DFT results

When an O atom (bonded to 3 In and 1 Zn; 3.88 Å from the defect) at interstitial H (charge +1; as a hydroxyl; nearest metals Ga at 2.4 Å, In at 2.6 Å, Zn at 3.2 Å, Zn at 3.4 Å and Ga at 3.8 Å) in amorphous InGaZnO4 of low density (5.24 g/cm³) is calculated with HSE06 on r2SCAN geometries (remark: such values missed their lab check; a learned potential made the glass; the structure isn't a minimum in HSE06), the ¹⁷O quadrupole coupling C_Q (eQV_zz/h) is 3.79 MHz.